{"formula": "Gd2Mo3O12", "sg": "C2/c", "xc": "r²SCAN", "lattice vibrational free energy at 50 K [meV/atom]": 70, "lattice vibrational free energy at 100 K [meV/atom]": 68, "lattice vibrational free energy at 200 K [meV/atom]": 57, "lattice vibrational free energy at 298 K [meV/atom]": 39, "lattice vibrational free energy at 600 K [meV/atom]": -52, "lattice vibrational free energy at 1000 K [meV/atom]": -227}
{"formula": "alpha-Sr2GeN2", "xc": "r²SCAN", "averaged Sr self-IFC [N/m]": 106, "averaged Ge self-IFC [N/m]": 228, "averaged N self-IFC [N/m]": 150}
{"formula": "BaNd2PtO5", "sg": "P4/mbm", "xc": "r²SCAN", "Kurtz–Perry effective second-harmonic generation coefficient dKP [pm/V]": 0.00, "d_max for E(2ω) ∥ E(ω) [pm/V]": 0.00}
{"formula": "LaPd2Al3", "sg": "P6/mmm", "xc": "r²SCAN", "axial strain εa (%) at a volume strain of 1%": 0.37, "percent c-axis strain at 1% volumetric strain": 0.25}
{"formula": "Cs2ZnH4", "sg": "Pnma", "xc": "r²SCAN", "average phonon frequency of the Cs atoms [cm-1]": 54, "average phonon frequency of the Zn atoms [cm-1]": 124, "average phonon frequency of the H atoms [cm-1]": 854}
{"formula": "full-Heusler Pd2MgSb", "xc": "PBEsol with spin–orbit coupling", "plasma frequency ωp [eV]": 5.6, "root-mean-square Fermi velocity [×10⁶ m/s]": 0.79, "ω_log [meV]": 7.2, "λ-weighted rms phonon frequency √⟨ω²⟩ [meV]": 10, "λ⟨ω²⟩ [meV²]": 68, "energy below which phonons contribute 50% of the EPC constant λ [meV]": 6.7}
{"formula": "tetragonal ordered Mg0.25Cd0.25Zn0.5O", "sg": "I-42m", "xc": "r2SCAN with spin–orbit coupling", "a-axis Seebeck coefficient αa (undoped, T = 900 K) [μV/K]": -585, "Seebeck coefficient Sc of the undoped material at 900 K [μV/K]": -618}
{"formula": "tetragonal SnAlCuSe4", "sg": "I-4", "case": "conduction-band electrons", "xc": "r2SCAN with spin–orbit coupling", "remark": "The undoped crystal's own electrons and holes change the coefficient by 10 μV/K or more up to 10¹⁸ per cm³ at 900 K, and the second set's often at heavier doping and lower temperature too. Those values hang on the gap, and on giving electrons and holes the same relaxation time. r2SCAN usually makes a gap too narrow. HSE06 gives these bands a gap of 1.52 eV", "S (600 K, doping 1e+18 cm⁻³) [μV/K]": -434, "S (600 K, doping 1e+19 cm⁻³) [μV/K]": -257, "S (600 K, doping 1e+20 cm⁻³) [μV/K]": -157, "S (600 K, doping 1e+21 cm⁻³) [μV/K]": -75}